Calculated properties

| Compound | Space group | Case | Theory | Remark | Result |
|---|---|---|---|---|---|
| wurtzite ZnO(0001) carrying 5.6 bridging OH groups per nm² | - | etch step *Zn + *OH + HF(g) + HF(g) → *Zn-F + HF(g) + H2O(g) (HF turning OH into H2O, with a second HF as the proton's relay), 1.08 nm² surface cell | HSE06-D3(BJ)//r2SCAN+rVV10 | the polar slab has an unscreened field; the saddle covers only a later part of the step | theoretical electronic band gap of the thin slab in the transition structure, with surface states included 2.89 eV |
| gaseous MoO2Cl2(OMe2) | - | name: dichloro(dimethyl ether)dioxomolybdenum | G0W0@ωB97X-D3(BJ)//ωB97X-D3(BJ) | not checked against measurements | binding energy of the occupied level numbered 13 from the HOMO, degenerate sets counted once 14.7 eV; binding energy of the occupied level numbered 14 from the HOMO, degenerate sets counted once 15.0 eV; binding energy of the occupied level numbered 15 from the HOMO, degenerate sets counted once 17.2 eV; binding energy of the occupied level numbered 16 from the HOMO, degenerate sets counted once 17.3 eV; binding energy of the occupied level numbered 17 from the HOMO, degenerate sets counted once 17.6 eV; binding energy of the occupied level numbered 18 from the HOMO, degenerate sets counted once 22.3 eV |
| reactant complex of the gas-phase protolysis Cu(iPr-amd) + HN(CH3)2 → Cu(N(CH3)2) + HiPr-amd | - | singlet; HiPr-amd: N,N'-diisopropylacetamidine, iPr-amd: N,N'-diisopropylacetamidinate | PW6B95-D3(BJ)//ωB97X-D3(BJ) | not checked against measurements | enthalpy relative to the separated reactants at 298 K -121.3 kJ mol⁻¹ |
| amorphous Ga-Zn oxide (Ga:Zn = 1:5) | - | O atom (bonded to 1 Ga and 2 Zn; 3.33 Å from the defect) at an O vacancy holding one H (charge +1; as H on metal; the missing O was bonded to 1 Ga and 2 Zn; nearest metals Ga at 1.7 Å, Zn at 1.9 Å, Zn at 2.1 Å, Ga at 3.2 Å and Zn at 3.2 Å) | LAK on r2SCAN geometries | such values missed their lab check; a learned potential made the glass | NQCC C_Q for ¹⁷O 4.39 MHz |
| an extra Fe atom in organosilicate glass (SiCOH) with CH2 as a quarter of its bridges | - | Fermi level at mid-gap | PBEsol on r2SCAN geometries | not checked against measurements; the glass is a bond-switching model | energetically favoured charge state 0.00 e |
| amorphous indium gallium zinc oxide with an atomic ratio of In:Ga:Zn = 3:1:1 | - | O atom (bonded to 3 In; 3.82 Å from the defect) at interstitial H (charge +1; as a hydroxyl; nearest metals Zn at 2.4 Å, In at 2.6 Å, In at 2.7 Å, In at 2.8 Å and In at 3.4 Å) | DFT (r2SCAN) | such values missed their lab check; a learned potential made the glass | NQCC C_Q for ¹⁷O 5.67 MHz; quadrupole asymmetry parameter η 0.17 |
| 4H-SiC | P63mc | P on Si's site next to vanadium (V, which isn't a vacancy) on Si's site, 4H polytype, charge 0, spin 1, on the quasi-cubic site of Si and the quasi-cubic site of Si, about C1 symmetry, nucleus: P with 4 C at 1.76 to 1.83 Å, part of the defect, 3.11 Å from the atom with the most spin | DD-PBE0 on HSE06 geometries | the isotropic part lacks core polarization | isotropic ³¹P hyperfine coupling constant 55.3 MHz; dipolar ³¹P hyperfine coupling T (A∥ = A_iso + 2T) 2.45 MHz |
| cassiterite (tin dioxide) | - | Ag replacing Sn, charge -1, spin 1, about D2h symmetry, nucleus: Sn with 6 O at 2.02 to 2.08 Å, 3.72 Å from the atom with the most spin, mean of 4 alike | r2SCAN on HSE06 geometries | the isotropic part lacks core polarization | isotropic component of the tin-119 hyperfine tensor -28.7 MHz; anisotropic part (A∥ − a)/2 of the ¹¹⁹Sn hyperfine interaction -2.78 MHz |
| chlorinated (-111)-oriented slab of monoclinic HfO2 with 9.2 × 10¹⁴ chlorine atoms per cm² | - | reaction Hf(CF3COO)3* + Cl* + CF3COOH(g) → Hf(CF3COO)4* + HCl(g) at a top Hf atom (originally bonded to 4 O and 3 Cl), 1.31 nm² surface cell | HSE06-D3(BJ)//r2SCAN+rVV10 | not checked against measurements; includes the strain of a crowded layer; may include a rearrangement of the surface | reaction energy of the ligand uptake step 0.01 eV |
| Pd at the Cu(111)/Al-terminated wurtzite AlN(0001) coincidence interface | - | one solute per 0.72 nm² of interface, lattice-matched at 13:9 surface cells with a 13.9° twist, mismatch strain of -2.2% and -2.2% taken up by AlN | DFT (PBEsol) | the same calculation in r2SCAN missed its lab check; an idealized interface, with no sites tried inside the AlN; the conductor would break within itself first; includes a transfer of charge that parted faces wouldn't have | Rice-Wang strengthening energy per solute atom (positive = strengthening, negative = embrittling), solute remaining on the AlN surface -0.57 eV |
| Ge(100)-(2×1):H (one H on each dimer atom) with 3.1 H per nm² replaced by F | - | removal of one surface atom as GeF(g), 1.28 nm² surface cell | HSE06//r2SCAN+rVV10 | not checked against measurements; an upper bound | lowest removal energy found among the sites, with any ligands supplied by the surface 4.78 eV |
| hydroxylated monoclinic ZrO2(-111), with 2.3 terminal OH, 2.3 bridging OH and 2.3 H2O per nm² | - | etch step *Zr + *OH + HF(g) + HF(g) → *Zr-F + HF(g) + H2O(g) (HF turning OH into H2O, with a second HF as the proton's relay), 1.33 nm² cell | r2SCAN+rVV10 | - | highest occupied orbital energy of the initial slab on the absolute vacuum scale -6.65 eV; slab conduction band minimum (CBM) including surface states, relative to vacuum, before reaction -2.17 eV; highest occupied energy level of the slab relative to vacuum after the reaction step and removal of any gaseous product -6.77 eV; vacuum-aligned lowest unoccupied level of the product slab, free of gaseous products -2.30 eV |
| amorphous In-Ga oxide (In:Ga = 1:1) | - | O atom (bonded to 1 In and 2 Ga; 2.48 Å from the defect) at an O vacancy (charge 0; the missing O was bonded to 3 In and 1 Ga; nearest metals In at 1.7 Å, Ga at 1.8 Å, In at 2.2 Å, In at 2.6 Å and Ga at 3.0 Å) | HSE06 on r2SCAN geometries | such values missed their lab check; a learned potential made the glass | NQCC C_Q for ¹⁷O 5.95 MHz |
| amorphous SiO2 with a surface OH density of 4.1 nm⁻² | - | C atom (in C7H20NSi, which has no bond to the surface; bonded to 3 H and Si; one of 3 alike) of reacted SiMe3(NEt2) (turned into C7H20NSi (with H from the slab, with no bond to the surface)), surface coverage 0.69 nm⁻² | PBEsol ΔSCF on r2SCAN+rVV10 geometries | not checked against measurements; one small patch, and a learned potential made the glass; the surface is metastable, as it has a lower form; other products may be lower | core-level C 1s binding-energy shift (relative to C bonded to 3 H and Si in gaseous SiMe3(NEt2)) 0.40 eV |
| HF2⁻-induced splitting of Al(OH)2(H2O)-NHAl(OH)2(H2O) (AlN model cluster) at its Al–N bond under aqueous conditions | - | explicit solvation by 3 further H2O, 1 mol dm⁻³ etchant, mechanism in which the metal first coordinates the new ligand | LC-ωPBE-D3(BJ)/SMD//B3LYP-D4 | this method missed its lab check; includes the metal's uptake of water; the metal may hold too few waters; forms with a further bridge, which can be much lower, were left out | Gibbs free energy of the product complex relative to the separated reactants at 25 °C -104.6 kJ mol⁻¹ |
| Ag at the coincidence interface of Cu(111) with two sheets of 2H-MoS2 | - | one solute atom per 1.04 nm², matched at 19:12 surface cells, rotated by 6.6°, MoS2 strained by -0.2% and -0.2% | rev-vdW-DF2 | the same calculation in r2SCAN missed its lab check; an idealized interface, with no sites tried inside the MoS2 | Rice-Wang embrittlement energy per solute atom, signed negative for embrittlers and positive for cohesion enhancers, solute ending up on the Cu fracture surface -0.26 eV |